Simulation summary

1. Ni3IrSi4 [P21/m]: r2SCAN meta-GGA B_0 192 GPa
2. ScFe6Ge6 [P6/mmm]: r2SCAN meta-GGA B_0 133 GPa
3. Bi16Ni7VO48 [C2/m]: r2SCAN+U B_0 153 GPa
4. TiWB [C2/m]: r2SCAN meta-GGA B_0 260 GPa
5. Ca4Zr3IrV8O32 [C2]: r2SCAN meta-GGA B_0 134 GPa
6. BaNi4TlAs4 [Cmmm]: r2SCAN meta-GGA B_0 59 GPa
7. Zr2IrCu [Pmc21]: r2SCAN meta-GGA B_0 154 GPa
8. Tl2Ba3O6 [I4/mmm]: r2SCAN meta-GGA B_0 86 GPa
9. Hf2ZrAs [P42/n]: r2SCAN meta-GGA B_0 135 GPa
10. Ni4B3 [C2/c]: r2SCAN meta-GGA B_0 234 GPa
11. Ag3TeS [P-1]: r2SCAN+rVV10 B_0 37 GPa
12. FePd6Bi [Fm-3m]: r2SCAN meta-GGA B_0 163 GPa
13. ZrFeAl [Cmcm]: r2SCAN meta-GGA B_0 116 GPa
14. Cd(SH)Cl [P63mc]: r2SCAN+rVV10 B_0 27 GPa
15. orthorhombic calcium ferrate(IV): r2SCAN meta-GGA B_0 162 GPa
16. TaMo5 [C2/m]: GGA-PBEsol B_0 270 GPa
17. Ho4OsGe [Pnma]: r2SCAN+rVV10 B_0 81 GPa
18. beryllium arsenide (Be3As2) [Ia-3]: r2SCAN+rVV10 B_0 85 GPa
19. barium zirconate (BaZrO3) [I4/mcm]: r2SCAN meta-GGA B_0 158 GPa
20. Co3In2O8 [C2/m]: r2SCAN meta-GGA B_0 203 GPa
21. Zr5Sb4 [P63/mcm]: GGA-PBEsol B_0 119 GPa
22. Mg3Rh4As [Im-3m]: r2SCAN meta-GGA B_0 157 GPa
23. Zr3AlN [Pm-3m]: r2SCAN+rVV10 B_0 154 GPa
24. bismuth pyrotitanate (Bi2Ti2O7) [Fd-3m]: r2SCAN meta-GGA B_0 190 GPa